Computed values

We ran ωB97M-V//ωB97X-D3(BJ) on the gas-phase dissociation MoH(CO)2⁻ → Mo(CO)2⁻ + H (remark: not checked against measurements; unsure, as CCSD(T) disagrees; a ground state's spin is unsure) and found that its D(0 K) is 3.28 eV. When magnesium in an interstitial position (Mg_i) in gallium nitride (charge +2) is calculated with r2SCAN + T-matrix (remark: not checked against measurements; the defect's scattering is probably a little low; a weak resonance can come from the cell's size), the phonon frequency at the scattering resonance is 7.7 THz. When substitutional Fe on the Ni sublattice at an anti-phase boundary on (110) in nickel monoaluminide (Pm-3m, #221) (with a shift of 1/2[1-11], after sliding sideways from the ideal structure) is calculated with r2SCAN, the magnetic moment of Fe at the site nearest the fault plane is 2.06 Bohr magnetons and the μ(Fe) far from the fault is 1.46 Bohr magnetons. When the reaction O-Hf(OMe)3* → O-HfH(OMe)2* + H2C=O (β-hydride elimination; following O-H* + Hf(OMe)4 → O-Hf(OMe)3* + MeOH; the grafted Hf is bonded to one O and one OH of the surface) on α-cristobalite SiO2(101) with single silanols (one OH per surface Si) at 4.9 per nm² (1.63 nm² cell) is calculated with ωB97M-V//r2SCAN+rVV10 (remark: not checked against measurements), the energy of reaction to the separated products is 2.98 eV, the reaction energy with products still adsorbed is 2.24 eV and the desorption energy of the gaseous product is 0.74 eV. We ran HSE06 on r2SCAN+rVV10 geometries on a 5-layer stack of GaSe in AbbA CaaC AbbA CaaC AbbA stacking (sites lettered from the bottom, anions in capitals) (remark: not checked against measurements) and found that its V_2 − V_1 (mean electrostatic potential at each layer's atoms, layers numbered from the bottom) is 24.7 mV, its V_3 − V_2 (mean electrostatic potential at each layer's atoms, layers numbered from the bottom) is -15.8 mV, its V_4 − V_3 (mean electrostatic potential at each layer's atoms, layers numbered from the bottom) is 15.8 mV and its V_5 − V_4 (mean electrostatic potential at each layer's atoms, layers numbered from the bottom) is -24.7 mV. We ran B2GP-PLYP-D3(BJ)//ωB97X-D3(BJ) on the gas-phase electron-impact dissociative ionization Al(NH3) + e⁻ → NH3⁺ + Al + 2e⁻ (remark: not checked against measurements; a structure keeps a stray imaginary mode) and found that its thermodynamic energy threshold E_thr at 0 K is 10.52 eV. When the reaction Si2H6* + I* → SiH3SiH2* + HI* on Si-terminated ZrSi2(021) (axes c < a < b) is calculated with harmonic transition-state theory on optB88-vdW//rev-vdW-DF2 (remark: the same calculation in rev-vdW-DF2 missed its lab check on barriers; the path may rise further; only an estimate, as no saddle converged), the log10 of the backward rate constant in site⁻¹ s⁻¹ at 300 °C and unit coverages is 9.9. When the reaction Ru(EtCp)2* → Ru(cyclo[C(CHCH3)CHCHCHCH])(EtCp)* + H* on Ru(0001) precovered with 1.3 (EtCp) per nm² (1.59 nm² cell) is calculated with rev-vdW-DF2 (remark: this method missed its lab check on clean surfaces' barriers; any barrier to entering the layer is left out), the TS energy vs. gas-phase reactant is -0.58 eV. When the gas-phase dissociation TaCl5 → TaCl4 + Cl is calculated with ωB97M-V//ωB97X-D3(BJ) (remark: not checked against measurements), the 0 K bond dissociation energy is 3.52 eV. When the reaction N-AlMe(OiPr)* + N → N-AlMe(OCMe2)* + NH (hydrogen abstraction by a radical; following N-H* + AlMe2(OiPr) → N-AlMe(OiPr)* + CH4; the grafted Al is bonded to one N and one NH2 of the surface) on AlN (10-10) facet with one Al–NH2 bond per top Al and one N–H bond per top N (0.93 nm² cell) is calculated with transition-state theory on RPBE//r2SCAN+rVV10 (remark: not checked against measurements), the log10(r/s⁻¹) per free site from the gas at 1 Torr and 100 °C is 3.1, the log10(r/s⁻¹) per free site from the gas at 1 Torr and 200 °C is 3.6, the log10(r/s⁻¹) per free site from the gas at 1 Torr and 300 °C is 3.9 and the log10(r/s⁻¹) per free site from the gas at 1 Torr and 400 °C is 4.2. We ran ωB97M-V//r2SCAN+rVV10 on NH3 adsorbed on Si(100)-(2×1), with one Cl on each dimer atom (coverage 0.85 per nm², intact) (remark: not checked against measurements) and found that its adsorption energy, negative when adsorption is favourable is -0.26 eV. When the gas-phase dissociative ionization e⁻ + Hhfac → CF3CCHC(O)CF3⁺ (rearranged) + OH + 2 e⁻ (parent molecule: hexafluoroacetylacetone (enol)) is calculated with PBE0-D3(BJ)//ωB97X-D3(BJ), the thermodynamic energy threshold E_thr at 0 K is 13.56 eV. We ran RPBE on the (20-21)[1-210] symmetric tilt grain boundary in hcp Hf (remark: the same calculation in r2SCAN missed its lab check) and found that its γGB is 0.563 J/m². When Al(N(CH3)2)(Me-amd) adsorbed on Al/Rh-terminated RhAl(110) (Me-amd: N,N'-dimethylacetamidinate) is calculated with rev-vdW-DF2 (remark: this method missed its lab check), the formation energy referenced to solid Al and gas-phase CH4, NH3 and H2 is 2.54 eV. When crystalline InGaZnO4 (R3m) at a substitutional Ta doping level of 3.1×10²¹/cm³ (In-site fraction 25%) (crystal with Ga and Zn in separate layers, periodic array of neutral dopants, at the undoped r2SCAN lattice, no spin-orbit coupling) is calculated with HSE06 on r2SCAN geometries (remark: not checked against measurements; the Fermi level is uncertain), the Fermi level relative to the conduction band minimum is 2.024 eV. We ran optB88-vdW//rev-vdW-DF2 on the reaction 2 CoCp(CO)2(g) + 5 Al(CH3)3(g) + 15/2 H2(g) → Co2Al5(s) + 2 CH3CHCH2(g) + 2 C2H4(g) + 4 CO(g) + 10 CH3(g) + 5 CH4(g) (remark: this method missed its lab check, putting depositions too far uphill) and found that its reaction energy (electronic) is 13.32 eV, its thermodynamic driving force as ΔG of reaction at 200 °C, each gas at 1 bar is 7.92 eV, its thermodynamic driving force as ΔG of reaction at 300 °C, each gas at 1 bar is 6.76 eV and its thermodynamic driving force as ΔG of reaction at 400 °C, each gas at 1 bar is 5.65 eV. When [ZnCl3(H2O)]⁻(aq) (tetrahedral, singlet) is calculated with B3LYP-D4/C-PCM with no outer waters, the largest harmonic wavenumber is 3814 cm⁻¹. When interstitial Ta in Pb2ZrTiO6 (R3m) is calculated with HSE06 (remark: the guest may have taken a host atom's site; this charge state isn't settled), the nearest-neighbour Ta–O distance, charge state +5 is 1.91 Å, the nearest-neighbour Ta–O distance, charge state +4 is 1.91 Å and the nearest-neighbour Ta–O distance, charge state +3 is 1.90 Å. We ran r2SCAN-D4//ωB97X-D3(BJ) on gaseous HfCp(OH) (name: (cyclopentadienyl)(hydroxo)hafnium) and found that its electronic energy difference (triplet minus singlet) is 0.02 eV. When a free-standing (111) film of 2 cation layers cut from polar orthorhombic (Pca21) HfO2 (polar axis c, with 1 × (OH⁻ added on the positive face and H⁺ added on the negative face) per 45 Å² cell) is calculated with HSE06 on r2SCAN+rVV10 geometries (remark: this method missed its lab check; sensitive to the arrangement of H; the k-mesh can miss a band edge), the ionization energy from the bulk VBM at the positive polar surface is 8.10 eV and the ionisation energy from the bulk band edge (polarisation's negative face) is 7.27 eV. We ran LDA + Landauer transport on an interlayer of chlorine (7 atoms/nm²) sandwiched between two (0001) surfaces of C40-type VSi2 (listed from the bottom up, close-packed rows parallel) (remark: the same calculation in r2SCAN missed its lab check on sharp joins of pure metals; an idealized interface; its magnetic state is unsure) and found that its RA_↑ is 13.4 fΩ m² and its specific resistance for spin-down electrons is 13.5 fΩ m². We ran r2SCAN on the complex formed by substitutional aluminum on the zinc site and the oxygen vacancy (Al_Zn–V_O) in IGZO (P2/m, #10) (with its cations ordered, on the O site with 3 In + 1 Zn neighbours at a mean 2.12 Å, net spin 0 μB at charge +3 and 1 μB at charge +2) (remark: one charge is never the lowest (negative U); the pair isn't bound at some charges; this method missed its lab check) and found that its triple donor level (+3/+2) above Ev is 1.46 eV and its triple donor level (+3/+2) below Ec is 0.34 eV. We ran r2SCAN on an O atom (bonded to 4 In; 3.69 Å from the defect) at an O vacancy holding two H (charge +2; as one H on metal and a hydroxyl; the missing O was bonded to 3 In and 1 Zn; nearest metals Zn at 1.9 Å, In at 2.2 Å, In at 2.2 Å, In at 2.7 Å and Zn at 3.3 Å) in amorphous In-Zn oxide (In:Zn = 1:1) (remark: such values missed their lab check; a learned potential made the glass; the structure isn't a minimum in HSE06) and found that its electric quadrupole coupling constant C_Q of the O-17 nucleus is 6.26 MHz and its asymmetry ηQ of the quadrupole coupling tensor is 0.48. When the loss of one O atom from adsorbed MoO2Cl to the Mo(110) surface, leaving MoOCl* and O* is calculated with r2SCAN+rVV10//rev-vdW-DF2 (remark: this method puts whole depositions too far uphill), the reaction energy with each species adsorbed separately is -0.62 eV. We ran r2SCAN-D4/SMD//B3LYP-D4 on Si–Si bond scission by HF2⁻ in water for the silicon model cluster Si(SiH3)2(OH)–SiH3 (1 further explicit water, etchant at 1 mol/L, associative path) (remark: this method missed its lab check; rough, as its top isn't a saddle; with so few waters the separated reactants lie too high, so the etchant seems too reactive) and found that its ΔG‡ at 25 °C (maximum rise in G from the reactants or any prior minimum) is 77.0 kJ mol⁻¹ and its log10 of the pseudo-first-order Eyring rate constant per bond in s⁻¹ at 25 °C and 1 mol/L etchant is -0.7. When the gas-phase dissociative ionization e⁻ + SiMeBr → SiBr⁺ + CH3 + 2 e⁻ is calculated with CCSD(T)//ωB97X-D3(BJ) (remark: not checked against measurements), the thermodynamic energy threshold E_thr at 0 K is 10.33 eV. We ran r2SCAN-D4//ωB97X-D3(BJ) on the ligand-exchange reaction WF6 + Al(N(CH3)2)3 → W(N(CH3)2)F5 + Al(N(CH3)2)2F in the gas phase (remark: not checked against measurements) and found that its enthalpy of the singlet transition state for step 2 of 2 relative to the separated reactants at 298 K is -103.2 kJ mol⁻¹. When a single Ag adatom at a close-packed step of W(110) is calculated with PBEsol, the energy at the lower step edge relative to the terrace is -0.398 eV. When the gas-phase reaction AsH2(OMe) → AsH + MeOH is calculated with transition-state theory on ωB97M-V//PBE0-D3(BJ) (remark: not checked against measurements; the products need a change of spin), the log10[k∞(200 °C)/s⁻¹] is -10.1, the log10[k∞(300 °C)/s⁻¹] is -5.9 and the log10[k∞(400 °C)/s⁻¹] is -3.0. We ran ωB97X-D3(BJ) on gaseous IrS3⁺ (singlet, rearranged, cation of: iridium trisulfide) (remark: lacks the spin-orbit correction) and found that its harmonic vibrational wavenumber (mode 1 of 6, in increasing order) is 75 cm⁻¹, its harmonic vibrational wavenumber (mode 2 of 6, in increasing order) is 101 cm⁻¹, its harmonic vibrational wavenumber (mode 3 of 6, in increasing order) is 306 cm⁻¹, its harmonic vibrational wavenumber (mode 4 of 6, in increasing order) is 374 cm⁻¹, its harmonic vibrational wavenumber (mode 5 of 6, in increasing order) is 520 cm⁻¹ and its harmonic vibrational wavenumber (mode 6 of 6, in increasing order) is 673 cm⁻¹. We ran ωB97M-V//ωB97X-D3(BJ) on the gas-phase dissociation Mg(iPr)Cl⁻ → MgCl⁻ + iPr (remark: not checked against measurements) and found that its D(0 K) is 1.12 eV. We ran HSE06-D3(BJ)//r2SCAN+rVV10 on the reaction Ga* + 3 F* + PMe3(g) → Ga vacancy + GaF3(PMe3)(g) at a top Ga atom (originally bonded to 3 F and 2 O) on fluorinated β-Ga2O3(010), with 11.6 F per nm² (1.37 nm² cell) (remark: not checked against measurements; the surface is metastable, as it has a lower form) and found that its ΔE_rxn per atom removed (overall reaction) is 2.56 eV.